First-principles data

Crystal, Symmetry, Functional, Remark, Result
Ga5P3Te3, Pmm2, r2SCAN+rVV10, -, shear modulus 37.4 GPa; Young's modulus 92.7 GPa; Poisson ratio 0.24; density 5.08 g/cm³; hydrostatic bulk modulus 59.0 GPa; universal anisotropy index 0.59
C3H13CaO11P, P2_1, r2SCAN+rVV10 shifted to the HSE06 gap, -, refractive index at long wavelengths 1.53; electronic permittivity 2.33; refractive index at 589 nm 1.54; birefringence at long wavelengths 0.025; birefringence at 589 nm 0.027; Abbe number 76
In3Te, P4/mmm, r2SCAN+rVV10, -, reflectance (450 nm) 69 %; reflectance (550 nm) 69 %; reflectance (633 nm) 72 %; reflectance (650 nm) 72 %
Nb4NiB, P4/mcc, r²SCAN, -, field gradient Vzz (Nb) 7.00 ×10²¹ V/m²; field gradient's asymmetry (Nb) 0.56; quadrupole coupling size (Nb) 54.2 MHz; highest NQR line (Nb) 8.79 MHz; field gradient Vzz (Ni) -0.13 ×10²¹ V/m²; field gradient's asymmetry (Ni) 0.00
Ti10Sn3Bi3, P-62m, r²SCAN, -, states at Fermi level with spin-orbit coupling 0.60 per eV per atom
C14H14O3, P-1, r2SCAN+rVV10, -, "electrons per atom (filled shells, C 2p) 2.7; band centre from the valence band top (filled shells, C 2p) -5.00 eV; electrons per atom (filled shells, H 1s) 0.7; band centre from the valence band top (filled shells, H 1s) -5.27 eV; electrons per atom (filled shells, O 2p) 4.5; band centre from the valence band top (filled shells, O 2p) -3.94 eV"
KIn2PuI6, R3, r2SCAN+U, -, volume 47.9 Å³ per atom
Y3Cu2Al9, Immm, r²SCAN, -, nearest neighbours (Cu–Al) 2.48 Å; nearest neighbours (Al–Al) 2.62 Å; nearest neighbours (Y–Cu) 3.09 Å; nearest neighbours (Y–Al) 3.10 Å
Ni2CoSbO6, P1, r2SCAN+U, -, elastic constant (C44) 79.7 GPa; elastic constant (C55) 84.9 GPa; elastic constant (C66) 89.3 GPa; elastic constant (C14) 1.5 GPa; elastic constant (C15) -4.0 GPa; elastic constant (C16) 1.7 GPa
SrCaH2Cl2, P4mm, r2SCAN with spin–orbit coupling, -, valence spin splitting 0.00 meV; conduction spin splitting 0.00 meV
Sr3Cu2Si2, C2/m, r²SCAN, -, elastic constant (C44) 22.0 GPa; elastic constant (C55) 27.0 GPa; elastic constant (C66) 19.9 GPa; elastic constant (C15) 3.9 GPa; elastic constant (C25) 3.8 GPa; elastic constant (C35) 7.4 GPa
PdGe4, P4/nbm, r2SCAN+rVV10, -, quadrupole coupling size (Ge) 33.0 MHz; highest NQR line (Ge) 5.49 MHz
FeNpTiO6, P4_2nm, HSE06, -, sizes of the largest moments within atomic spheres (Fe) 4.10 μB; sizes of the largest moments within atomic spheres (Np) 1.73 μB; sizes of the largest moments within atomic spheres (O) 0.12 μB
WMo2Cr, P4/mmm, r²SCAN, -, colour CIELAB (L*) 82; colour CIELAB (a*) -2; colour CIELAB (b*) 1; colour CIELAB (C*) 2
LaNiIr, Imma, r²SCAN, -, mean Bader charge (La) 1.33 e; mean Bader charge (Ni) -0.26 e; mean Bader charge (Ir) -1.07 e
Cs2ThU3O12, R-3m, r²SCAN, -, electron density of states mass 14 m_e; effective density of conduction states at 300 K 1.3e+21 per cm³; distance to the next conduction band 0.02 eV; hole mass 4.6 m_e; hole density of states mass 4.4 m_e; effective density of valence states at 300 K 2.3e+20 per cm³
PrDyCrN4, P2_1/m, r²SCAN, 4f levels left out, theoretical band gap 1.55 eV
NiPtZn3Sn2, P6_3/mmc, r²SCAN, -, mean interband ε2 from 800 to 2500 nm 22
LiMnF4, P2_1/c, r2SCAN+U, -, elastic constant (C44) 53.4 GPa; elastic constant (C55) 32.2 GPa; elastic constant (C66) 40.9 GPa; elastic constant (C15) 7.5 GPa; elastic constant (C25) -12.8 GPa; elastic constant (C35) -4.2 GPa
La5Ga2As, I4/mcm, r²SCAN, -, net magnetic moment 0.06 μB per atom
LiIrF6, R-3, r²SCAN, -, elastic constant (C15) 1.6 GPa
BaLaAuO3, Cmcm, r²SCAN, -, electron mass (along a) 0.41 m_e; electron mass (along c) 1.8 m_e
Ni12As5, I4/m, r²SCAN, -, nearest neighbours (Ni–As) 2.31 Å
Rb2NbF7, C2/c, r2SCAN shifted to the HSE06 gap, -, onset of direct absorption at 1 per μm 6.93 eV; theoretical onset above band gap 0.08 eV; onset of direct absorption at 10 per μm 7.69 eV; direct absorption at 589 nm 0.00 per μm; efficiency of an ideal solar cell 0.5 μm thick by direct absorption 0.0 %
Sr3Pd2Au2Sn4, Immm, r²SCAN, -, field gradient Vzz (Pd) 4.29 ×10²¹ V/m²; field gradient's asymmetry (Pd) 0.00; quadrupole coupling size (Pd) 68.5 MHz; highest NQR line (Pd) 20.6 MHz
TiCo4Zn3, I4/mmm, r²SCAN, -, shear modulus 83.5 GPa; Young's modulus 209 GPa; Poisson ratio 0.25; density 8.23 g/cm³; hydrostatic bulk modulus 140 GPa; universal anisotropy index 1.1
Pb6B10O21, P-1, r2SCAN shifted to the HSE06 gap, -, onset of direct absorption at 1 per μm 4.86 eV; theoretical onset above band gap 0.51 eV; onset of direct absorption at 10 per μm 5.34 eV; direct absorption at 589 nm 0.00 per μm; efficiency of an ideal solar cell 0.5 μm thick by direct absorption 0.0 %
AgBi, P2_1/m, r2SCAN+rVV10, -, volume 24.0 Å³ per atom
Ca8Rh2Ag, Cm, r²SCAN, -, plasma frequency 2.34 eV; rms Fermi velocity 3.34 ×10⁵ m/s; resistivity times mean free path 32.1 ×10⁻¹⁶ Ω m²; lowest plasma frequency 2.21 eV; highest plasma frequency 2.55 eV; resistivity times mean free path along best axis 26.5 ×10⁻¹⁶ Ω m²
RaCmCl5, C2/c, r2SCAN+rVV10, -, hole mass (at 18° from [10−1]) 0.91 m_e; hole mass (at 5° from [101]) 1.9 m_e; hole mass (along b) 8.6 m_e
Tm2Ni2Al, Immm, r²SCAN, -, mean Bader basin volume (Tm) 16.2 Å³; mean Bader basin volume (Ni) 20.7 Å³; mean Bader basin volume (Al) 15.1 Å³
C9H12N6O5, P-1, r2SCAN+rVV10, -, mean Bader basin volume (C) 6.5 Å³; mean Bader basin volume (H) 4.3 Å³; mean Bader basin volume (O) 16.8 Å³; mean Bader basin volume (N) 13.0 Å³